At the r2SCAN, calibrated level, double perovskite Cs₂InSbCl₆ shows a δIS(¹²¹Sb) of -10.02 mm/s.
According to r2SCAN, calibrated, Na₃Li₃Sb₂F₁₂ (space group Ia3̄d, no. 230) has a δIS(¹²¹Sb) of -12.53 mm/s.